1. B3O3N in R3m: GGA-PBE volume 6.6 Å³ per atom
2. FeTiSiO5 in C2/c, monoclinic: r²SCAN+U spin polarisation of a current along its best direction 0.0 %, largest altermagnetic splitting 0.00 eV, mean altermagnetic splitting 0.000 eV, lead of the best altermagnetic order over the best other -2.4 meV per magnetic atom
3. AgO2 in R-3m, rhombohedral: r²SCAN spin polarisation of a current along its best direction 0.0 %, largest altermagnetic splitting 0.00 eV, mean altermagnetic splitting 0.000 eV
4. WReRh in Ama2, orthorhombic: r²SCAN formation energy -0.01 eV per atom
5. Ba4Mn3O10 in Cmce, orthorhombic: r²SCAN+U calculated band gap 2.45 eV
6. EuYbAg2Sb2 in P3m1: r²SCAN density 8.49 g/cm³, energy above competing phases 3 meV/atom, cohesive energy 3.32 eV/atom, states at Fermi level 0.18 per eV per atom
7. CaOs2O6 in P-31m, trigonal: r²SCAN formation energy -1.61 eV per atom
8. arsenic(III) chloride in P212121, orthorhombic: HSE calculated least direct gap 5.27 eV
9. RbPdF3 in Pm-3m: HSE formation energy -2.04 eV per atom
10. Rb2NaCrF5 in P4/mmm, tetragonal: r²SCAN+U+rVV10 density 3.75 g/cm³, energy above competing phases 110 meV/atom
11. silica in I-42d, tetragonal: r²SCAN formation energy -2.93 eV per atom [lab value: SiO2 (crII): formation enthalpy = -3.1463 eV/atom (298.15 K)]
12. Zr2Co3Bi2 in P-4m2: r²SCAN calculated band gap 0.00 eV